Computed values

Crystal	Case	Functional	Remark	Result
amorphous In-Ga oxide (In:Ga = 3:1)	In atom (neighbours O at 2.02, 2.05, 2.12 and 2.18 Å; nearest metal Ga at 3.11 Å; 2.12 Å from the defect) at an O vacancy (charge +1; the missing O was bonded to 3 In and 1 Ga; nearest metals In at 2.1 Å, In at 2.1 Å, Ga at 2.4 Å, In at 2.6 Å and In at 3.6 Å)	HSE06 on r2SCAN geometries	a learned potential made the glass; it may ionize in a larger cell; this form is never the stable one in HSE06	s-projected atomic spin population (PAW sphere) 0.030 electrons; p-electron spin moment of the atom within its PAW sphere 0.025 electrons; d-projected spin population within the atomic PAW sphere 0.010 electrons
initially unpassivated aluminum (111) surface with nitrogen adsorbed to an areal density of 14.5 atoms/nm²	reaction N(g) → N(surface), 0.83 nm² surface cell	RPBE//r2SCAN+rVV10	r2SCAN+rVV10 missed its lab check; a rebuilt layer, which a real surface needn't reach	cumulative average reaction energy up to this coverage, starting from zero -6.50 eV